{"compound": "a free-standing (100) film of 2 cation layers cut from polar orthorhombic (Pca21) HfO2", "system": "polar axis c, bare", "method": "r²SCAN+rVV10", "remark": "not checked against measurements; the film left that phase as it relaxed, and what it became depends on the search", "CN_eff (cation layer 1 from the surface, two-face average)": 4.5}
{"compound": "Cd + Cd system (two neutral atoms in free space)", "system": "head-on impact, CM-frame energies, lowest electronic state obtained", "method": "scalar-relativistic r²SCAN", "remark": "not checked against measurements", "minimum approach distance at an energy of 1000 eV [Å]": 0.714, "minimum approach distance at an energy of 3000 eV [Å]": 0.516}
{"compound": "bare Ru(0001) surface", "system": "reaction HfCp2Cl2 → Hf(C5H5)2Cl* + Cl* (HfCp2Cl2 = dichlorobis(cyclopentadienyl)hafnium) at a full inhibitor layer of acetic acid (bound by AcOH → C2H3O2* + ½ H2; 7.6 per nm²), less one molecule per cell,, 1.57 nm² periodic slab, gas held at 10 Pa", "method": "transition-state theory on optB88-vdW//r²SCAN+rVV10", "remark": "not checked against measurements; an unconfirmed saddle; with estimated vibrations", "activation energy of the reaction from the adsorbed state, from the local Arrhenius slope at 250 °C [eV]": 1.74, "log10 of the first-order rate constant for reaction of the adsorbed species, in s⁻¹, at 250 °C": -5.1, "log₁₀ of the forward reaction rate per surface site (s⁻¹) at 250 °C, back reaction ignored": -13.6}
{"compound": "cation-anion co-doped m-HfO2 (P21/c), Sc on 3.12% of cation sites, F on 1.56% of anion sites", "system": "zero external stress, random alloy modelled by one Hf31ScO63F SQS", "method": "DFT-r2SCAN", "εr^S (static, mean)": 17.5, "lowest principal static dielectric constant at constant strain": 14.5, "intermediate principal value of the clamped static dielectric tensor": 18.1, "maximum principal value of the clamped static dielectric tensor (constant strain)": 19.7}
{"compound": "wurtzite GaN", "system": "Nb_Ga center, M_tot = 1 μ_B at q = +1, M_tot = 2 μ_B at q = 0", "method": "DFT-HSE06", "remark": "such barriers missed their lab check, and real ones can be far lower", "classical barrier for electron capture at charge state +1 (configuration-coordinate diagram) [eV]": 0.08, "Marcus barrier for electron capture in charge state +1 [eV]": 0.08, "activation barrier for capture of a hole at charge 0, Marcus model [eV]": 2.35}
{"compound": "ruthenium monovacancy on the mixed aluminum–ruthenium termination of Os2Al3-type Ru2Al3(112)", "system": "lowest-energy termination, no surface reconstruction", "method": "DFT-r2SCAN", "remark": "not checked against measurements; a lower path may exist; uses lower magnetic states in which it wasn't relaxed; this ideal face wouldn't be stable in equilibrium", "Vineyard attempt frequency across [-110] [THz]": 56, "imaginary frequency of the transition state across [-110] (absolute value) [THz]": 2.6}
{"compound": "single gas-phase pair of neutral As and Xe atoms", "system": "head-on impact, CM-frame energies, lowest electronic state obtained", "method": "scalar-relativistic Hartree-Fock", "remark": "not checked against measurements", "minimum approach distance at an energy of 1000 eV [Å]": 0.675, "minimum approach distance at an energy of 3000 eV [Å]": 0.4743}
{"compound": "second intermediate in the aqueous oxidation of the Si-H bond of Si(OH)3-H by peracetic acid", "system": "3 further explicit waters, etchant at 1 mol/L, multistep oxidation; at this point: adduct", "method": "B3LYP-D4/C-PCM", "Si–H_LG distance (LG: leaving group) [Å]": 1.478}